compound	space group	system	theory	result
simple cubic germanium(001) slab	Pm-3m, no. 221	13.5 Å film	PBE	mean distance to the closest neighbouring atom 2.669 angstrom; extent of the slab's atomic coordinates along the surface normal 10.74 angstrom; shortest nearest-neighbor distance 2.658 angstrom
Al1 N4 Sc2 Y1(11-20) slab	R3m, no. 160	4.7 Å film	LDA	mean distance to the closest neighbouring atom 1.985 angstrom; extent of the slab's atomic coordinates along the surface normal 3.911 angstrom; shortest nearest-neighbor distance 1.777 angstrom
PbF2 (lead fluoride)	-	(001)-oriented film, about 8 Å thick, with Sn for the outermost Pb	PBEsol	mean distance to the closest neighbouring atom 2.282 angstrom; thickness excluding van der Waals radii 5.696 angstrom; distance from a substituted site to the nearest host atom in the film 2.126 angstrom
Co1 Fe1(100) slab	Cmmm, no. 65	8.3 Å film	PBEsol	mean distance to the closest neighbouring atom 2.362 angstrom; extent of the slab's atomic coordinates along the surface normal 6.913 angstrom; shortest nearest-neighbor distance 2.334 angstrom
CuAl2-type Zr2Ni(101) slab	-	8.2 Å film	PBE	mean distance to the closest neighbouring atom 2.622 angstrom; extent of the slab's atomic coordinates along the surface normal 6.640 angstrom; shortest nearest-neighbor distance 2.548 angstrom
Au1 Co1 Si2(100) slab	Pmn2_1, no. 31	3.5 Å film	PBEsol	mean distance to the closest neighbouring atom 2.224 angstrom; extent of the slab's atomic coordinates along the surface normal 3.200 angstrom; shortest nearest-neighbor distance 2.139 angstrom
RuO2 (ruthenium dioxide)	P4_2/mnm, no. 136	(100) face, 6.7 Å film	PBEsol	mean distance to the closest neighbouring atom 1.901 angstrom; extent of the slab's atomic coordinates along the surface normal 6.350 angstrom; shortest nearest-neighbor distance 1.887 angstrom
ordered Sb2Te1.5S1.5	-	freestanding sheet	LDA	mean distance to the closest neighbouring atom 2.672 angstrom; thickness excluding van der Waals radii 5.512 angstrom; cell parameter a 7.965 angstrom; lattice parameter b 10.44 angstrom; Te–neighbour distance averaged over the 3 closest atoms 3.012 angstrom; S–neighbour distance averaged over the 3 closest atoms 2.638 angstrom